Simulation summary

formula & symmetry & system & method & remark & result \\
\hline
tetragonal Sc4ZnZr & P4/mmm, tetragonal & - & HSE06 & - & mean density of states in a window of roughly ±0.4 eV centred on EF 0.811 states/eV per atom \\
orthorhombic Co9CuPd2 & Immm, orthorhombic & - & HSE06 & doubtful: the cell isn't fully relaxed & mean density of states in a window of roughly ±0.4 eV centred on EF 0.310 states/eV per atom; spin polarisation near the Fermi level -32.51 %; maximum site-projected spin moment 2.260 Bohr magnetons \\
Y8Si5C & I-4 & -1.2% biaxial strain in the (001) plane & HSEsol & - & mean density of states in a window of roughly ±0.4 eV centred on EF 0.265 states/eV per atom; energy relative to the unstrained structure 4.211 meV/atom; mean in-plane stress (negative in compression) -2.556 GPa \\
trigonal CMoNTa & P31m, trigonal & - & HSEsol & - & mean density of states in a window of roughly ±0.4 eV centred on EF 0.126 states/eV per atom \\
monoclinic NbO8P2Sr & C2/m, monoclinic & - & optB86b-vdW & doubtful: a missing or small moment may come from starting with too little spin, or none & mean density of states in a window of roughly ±0.4 eV centred on EF 0.468 states/eV per atom \\
monoclinic Ag2CuSn & C2/m, monoclinic & - & rev-vdW-DF2 & - & mean density of states in a window of roughly ±0.4 eV centred on EF 0.300 states/eV per atom \\
perovskite LaNiO3 & R-3c, rhombohedral & - & HSE06 & - & mean density of states in a window of roughly ±0.4 eV centred on EF 0.091 states/eV per atom; spin polarisation near the Fermi level 100 %; maximum site-projected spin moment 1.211 Bohr magnetons \\
Nb2SbAu9 & P-3m1 & - & r2SCAN & doubtful: two programs disagree under PBEsol & mean density of states in a window of roughly ±0.4 eV centred on EF 0.821 states/eV per atom \\
B2 AlCo & - & - & LDA & - & mean density of states in a window of roughly ±0.4 eV centred on EF 0.509 states/eV per atom \\
trigonal ordered MoPtSe3.5Te0.5 & P3m1, trigonal & - & PBEsol+SOC & - & mean density of states in a window of roughly ±0.4 eV centred on EF 0.535 states/eV per atom \\
orthorhombic Al2GaIr6Zn3 & Immm, orthorhombic & - & r2SCAN & - & mean density of states in a window of roughly ±0.4 eV centred on EF 0.266 states/eV per atom; maximum zone-centre vibrational frequency of the computational cell 329.3 cm⁻¹; energy of mixing ΔE_mix (reference states: Ir2ZnGa and Ir2ZnAl, both in space group Fm-3m) -1.623 meV/atom \\
tetragonal ordered Hf0.25Zr0.75TaN & I4mm, tetragonal & - & r2SCAN & - & mean density of states in a window of roughly ±0.4 eV centred on EF 0.423 states/eV per atom; maximum zone-centre vibrational frequency of the computational cell 580.8 cm⁻¹; energy of mixing ΔE_mix (reference states: ZrTaN and HfTaN, both in space group P4/nmm) 1.010 meV/atom \\
orthorhombic CoIrNi2Si6W2 & Fmm2, orthorhombic & - & PBEsol & - & mean density of states in a window of roughly ±0.4 eV centred on EF 0.609 states/eV per atom; GH 65.22 GPa; Young's modulus (Voigt–Reuss–Hill average) 175.0 GPa; maximum zone-centre vibrational frequency of the computational cell 385.5 cm⁻¹; energy of mixing ΔE_mix (reference states: WCoNiSi3 and WIrNiSi3, both in space group Pmm2) 1.804 meV/atom; Poisson's ratio νH in the Hill approximation 0.341 \\
trigonal ordered WTiS3.5Se0.5 & P3m1, trigonal & - & rVV10 & - & mean density of states in a window of roughly ±0.4 eV centred on EF 0.305 states/eV per atom \\
trigonal Al2AsIn4N5 & P3m1, trigonal & - & r2SCAN+SOC & - & mean density of states in a window of roughly ±0.4 eV centred on EF 0.049 states/eV per atom \\
Ba2SrLa3Ca6 & I4mm & +3% biaxial strain in the (110) plane & HSE06 & - & mean density of states in a window of roughly ±0.4 eV centred on EF 1.176 states/eV per atom; energy relative to the unstrained structure 5.730 meV/atom; mean in-plane stress (negative in compression) 0.683 GPa \\